Crystal & Space group & Theory & Result \\
\hline
HfZrIr & Pnma & DFT (r2SCAN) & L* 75; color coordinate a* -1; CIE b* 6; C*$_{ab}$ 6 \\
IrCuZn$_2$ & Pmmn & DFT (r2SCAN) & PDOS(E$_F$) of iridium 5d orbitals per eV per atom of Ir 0.37; PDOS(E$_F$) of copper 3d orbitals per eV per atom of Cu 0.081; PDOS(E$_F$) of zinc 3d orbitals per eV per atom of Zn 0.010 \\
La$_6$GaSn & P4/mmm & DFT (r2SCAN) & size of the spin moment per lanthanum atom with spin-orbit interaction included 0.27 μB; net spin moment with SOC 2.53 μB per formula unit \\
Hf$_4$ZrMnSb$_2$ & I4/mcm & DFT (r2SCAN) & calculated band gap 0.0 eV \\
AgNpO$_2$(SeO$_3$) & P2$_1$/c & hybrid DFT (HSE06) & calculated lowest direct bandgap 3.97 eV \\
CuVF6 & P-1 & DFT (r2SCAN) & electron density-of-states effective mass 3.8 m0; electron effective density of states (Nc) at room temperature 1.8e+20 cm⁻³; energy distance to the next-lowest conduction band with the same spin orientation 0.30 eV; separation between E$_c$↑ and E$_c$↓ 1.05 eV; valence-band hole effective mass 6.6 m0; effective hole mass for density of states calculations 7.5 m0 \\
NdNbO4 & C2/c & r²SCAN shifted to the HSE06 gap & static index of refraction (electronic only) 2.08; ε$_∞$ 4.32; index of refraction n for 589 nm light 2.12; optical anisotropy Δn in the long-wavelength limit 0.091; optical birefringence at 589 nm 0.100; V$_d$ 37 \\
Zr$_2$MoAl & P4/mmm & DFT (r2SCAN) & mean atomic volume 19 Å³/atom \\
Na$_2$Al$_2$SnO$_6$ & P-31m & DFT (r2SCAN) & electron band mass 0.44 m0 \\
Cs3Li2GaMo4O16 & I-42d & DFT (r2SCAN) & Pugh's ductility index (B/G) 1.54; longitudinal sound velocity 3.24 km s⁻¹; transverse wave speed c$_T$ 1.91 km s⁻¹; average speed of sound 2.12 km s⁻¹; Debye temperature 243 K; theoretical minimum κ$_L$ 0.58 W/m·K \\
Ta$_3$Mo$_2$Ir & Cmmm & DFT (r2SCAN) & enthalpy of formation -0.4 eV per atom \\
NaP2 & C2/m & DFT (r2SCAN) & mean atomic volume 21 Å³/atom \\